Simulation summary

## CH2CH2I adsorbed on Ir(111) precovered with 2.5 Me-amd per nm², 1.61 nm² cell, Me-amd: N,N'-dimethylacetamidinate
optB88-vdW//rev-vdW-DF2 results
remark: the same calculation in rev-vdW-DF2 missed its lab check on clean surfaces; the clean surface's cell may differ in width
change in E$_{ads}$ with respect to the pristine surface (positive = less strongly bound): 0.26 eV

## atomic H adsorbed on Si-terminated CoSi2(111) precovered with 2.7 (Cp) per nm², surface cell area 1.49 nm²
r2SCAN+rVV10//rev-vdW-DF2 results
remark: the same calculation in rev-vdW-DF2 missed its lab check on clean surfaces; the search may have missed a lower arrangement of the layer; the clean surface's cell may differ in width
change in E$_{ads}$ with respect to the pristine surface (positive = less strongly bound): -0.02 eV

## Cu(hfac)(cod) adsorbed on Al-terminated θ-CuAl2(001) precovered with 15.9 Al per nm², 1.83 nm² cell, cod: 1,5-cyclooctadiene, hfac: hexafluoroacetylacetonate
optB88-vdW//rev-vdW-DF2 results
remark: the same calculation in rev-vdW-DF2 missed its lab check on clean surfaces; the surface itself rearranges; a bond is so stretched that an adsorbate may be little more than its pieces; an adsorbed state may be short-lived; it may split as it lands; the clean surface was searched harder than the layer
change in E$_{ads}$ with respect to the pristine surface (positive = less strongly bound): 0.17 eV

## SiHI2 adsorbed on Si-terminated NbSi2(10-12) precovered with 13.7 Si per nm², 1.53 nm² cell
r2SCAN+rVV10//rev-vdW-DF2 results
remark: the same calculation in rev-vdW-DF2 missed its lab check on clean surfaces; an adsorbed state may be short-lived; the layer has a lower arrangement that the search missed
change in E$_{ads}$ with respect to the pristine surface (positive = less strongly bound): 0.04 eV